PBEsol+SOC gives Y<sub>2</sub>Co<sub>2</sub>RhSn (C2/m) a density of states within about 0.2 eV of the Fermi level of 0.969 states/eV per atom, a largest spin moment on one atom of 0.351 μB and a largest orbital moment on one atom, in size of 0.041 μB.

r2SCAN+rVV10 predicts that Hf3MoSSe5Te2 (Pm) has a volume of 25 Å³/atom.